Crystal & Space group & Theory & Result \\
\hline
ZrHfS$_4$ & P3m1 & rev-vdW-DF2 & volume 22.5 Å3/atom \\
Sc$_3$InN$_4$ & R$\bar{3}$m & DFT (r2SCAN) & hole eff. mass (directional harmonic avg.) 0.410 m0; polycrystalline shear modulus in the Voigt-Reuss-Hill approximation 138.8 GPa; aggregate Young's modulus Y (VRH) 340.2 GPa; second-order elastic constant C$_{11}$ 419.8 GPa; second-order elastic constant C$_{12}$ 110.4 GPa \\